First-principles data

Crystal  System  Functional  Remark  log10 of the Cu(111)/SiO2 uptake rate ratio at 150 °C  log10 of the Cu(111)/SiO2 uptake rate ratio at 250 °C  log10 of the Cu(111)/SiO2 uptake rate ratio at 350 °C
bare Cu(111) surface relative to amorphous SiO2 with 4.1 OH nm⁻²  initial uptake of (cyclopentadienyl)tris(dimethylamido)hafnium after the inhibitor butyl(dimethylamino)dimethylsilane (100 Pa; a layer with a one-molecule gap in each cell wherever it stays), p_precursor = 10 Pa  transition-state theory on rev-vdW-DF2//r2SCAN+rVV10 (no better than guessing on published processes)  this method missed its lab check on sticking probabilities; first steps on ideal surfaces, not a film's selectivity; one patch of a glass that a learned potential made; the slab has a lower form; this approach missed its lab check on selectivity; uptake on Cu(111) is rough; uptake on SiO2 may be too high  -1.6  -2.2  -1.9